Computed values

Formula	Space group	Case	Theory	Result
Sr2Mn4Si3Ge	Amm2	-	BEEF-vdW	density of electronic states g(E) within roughly 0.2 eV on either side of the Fermi level 0.540 states/eV per atom; DOS spin polarization near E_F -29.38 %; max. atomic spin moment m_s 2.107 μB
NbMoTi2O8	C222	-	DFT (PBEsol)	magnetic moment 0.2 Bohr magnetons per atom
FeSnAl	I4mm	-	r2SCAN meta-GGA	density of electronic states g(E) within roughly 0.2 eV on either side of the Fermi level 0.175 states/eV per atom; Fermi-surface average of v_F 6.399 10⁵ m/s; DOS spin polarization near E_F 90.89 %; max. atomic spin moment m_s 1.411 μB
Ir9Pt	P-6m2	-	MACE-MPA-0 (machine-learned potential)	E_form 0.1 eV per atom
NbWAu8	P4/m	-	MACE-MPA-0 (machine-learned potential)	bulk modulus B 162 GPa
VMo2O8	P-3m1	-	v2-sregTM	magnetic moment 0.1 Bohr magnetons per atom
Al5BNP3As2	Pm	+1% biaxial strain in the (100) plane	HSE06 hybrid DFT	volume 18 Å³ per atom
Sc2Ti2BiSb	Cmcm	-	MACE-MPA-0 (machine-learned potential)	E_form -0.6 eV per atom